Calculations on Zr3CuAu2Ga3Sn3 in P-1, no. 2 with MACE-MPA-0 (machine-learned potential) yield a Hill-averaged shear modulus GH of 39.05 GPa, an E_Hill of 103.9 GPa, a maximum zone-centre vibrational frequency of the computational cell of 194.7 cm-1, a mixing energy relative to ZrAuGaSn and ZrCuGaSn in the Pmmm structure of 6.485 meV atom⁻¹, a Poisson's ratio (Hill) of 0.330 and an isotropic aggregate VP of 4.059 km s⁻¹.
With PET-OMAD-S (machine-learned potential), we obtain for BaGa2Se2Te2 in Cccm, no. 66 a Hill-averaged shear modulus GH of 14.95 GPa, an E_Hill of 37.46 GPa, a Poisson's ratio (Hill) of 0.253, an isotropic aggregate VP of 2.948 km s⁻¹, an aggregate shear-wave velocity VS of 1.695 km s⁻¹ and a Debye temperature ΘD from the average sound velocity of 177.5 K.
Calculations on TaNbIn in I4mm with PET-OMat-S (machine-learned potential) yield a Hill-averaged shear modulus GH of 62.05 GPa, an E_Hill of 161.6 GPa, an elastic stiffness coefficient c11 of 200.9 GPa, an elastic stiffness coefficient c12 of 147.2 GPa, an elastic stiffness coefficient c13 of 93.96 GPa and an elastic stiffness coefficient c33 of 172.1 GPa.
Calculations on Sr2YBiO6 in C2/m with MACE-MPA-0 (machine-learned potential) yield a Hill-averaged shear modulus GH of 53.76 GPa, an E_Hill of 139.4 GPa, a Poisson's ratio (Hill) of 0.296, an isotropic aggregate VP of 5.513 km s⁻¹, an aggregate shear-wave velocity VS of 2.967 km s⁻¹ and a Debye temperature ΘD from the average sound velocity of 395.8 K.